Simulation summary

Ti2C (I41/amd), Ru substituting for Ti, 1 in 16 by r2SCAN+SOC (remark: doubtful: it includes the strain energy of another functional's geometry) -> substitution energy 1.51 eV
Pd₂AuSn (P4/mmm, No. 123), substitutional Ga impurity at the Sn site, 1 in 8 by PBEsol -> substitution energy -0.24 eV
MgLaAg (P-62m) by PET-OMat-S (machine-learned potential) -> V/N 26.4 Å³/atom
Sn₃PtS₇Te (R3m, No. 160) by LAK -> calculated bandgap energy 0.70 eV
Pd₆BiO₈ (Fm3̄m, No. 225), neutral antisite Bi on the Pd sublattice, 30-atom cell by r2SCAN -> N(E) within ~0.4 eV of E_F 0.181 states/eV per atom
Ti2PdSi2 (P4/mbm) by HSE12s -> N(E) within ~0.4 eV of E_F 0.380 states/eV per atom
PbSi3 (P-4m2) by r2SCAN -> a 4.070 Å, length of lattice vector c 5.870 Å
YAu₂Ga₂ (Cmme, No. 67), substitutional Cd impurity at the Ga site (4-fold site), 1 in 12 by BEEF-vdW (remark: doubtful: it includes the strain energy of another functional's geometry) -> substitution energy 0.43 eV
rutile-type ruthenium oxide by PBEsol -> a 4.466 Å, length of lattice vector c 3.094 Å, calculated density 7.161 g cm⁻³, mean nearest-neighbour distance 1.933 Å, separation of the closest pair of atoms 1.933 Å; vs measured: a = 4.51, c = 3.11 Å (tetragonal), density 7.2 g/cm³ (rutile, directly measured density)
Pd₈InAl₂(100) slab (C2/m, No. 12), 12.9 Å film by r2SCAN -> mean nearest-neighbour distance 2.538 Å, slab thickness d between the centres of the outermost atoms 11.41 Å, separation of the closest pair of atoms 2.414 Å
WC-type niobium mononitride (P6̄m2, No. 187), substitutional As impurity at the Nb site, 1 in 18 by PBEsol -> N(E) within ~0.4 eV of E_F 0.140 states/eV per atom
Sc2Co3Ga (R-3m), Ti substituting for Sc, 1 in 8 by PBEsol+SOC -> N(E) within ~0.4 eV of E_F 1.233 states/eV per atom
HfNb₅C₄ (C2/m, No. 12) by SevenNet-0 (machine-learned potential) -> V/N 13.5 Å³/atom
Pt₃Zn₂(101̄1) slab (R3̄m, No. 166), 9.7 Å film by HSE06 -> N(E) within ~0.2 eV of E_F 0.394 states/eV per atom
Ti3Co2Cu, (110) film, about 8 Å thick, with Ru for the outermost Co by HSE06 -> calculated bandgap energy 0.00 eV
RuCuCo2Al4 (I4/mmm), neutral Cu-on-Ru antisite, 32-atom cell by r2SCAN -> N(E) within ~0.4 eV of E_F 0.364 states/eV per atom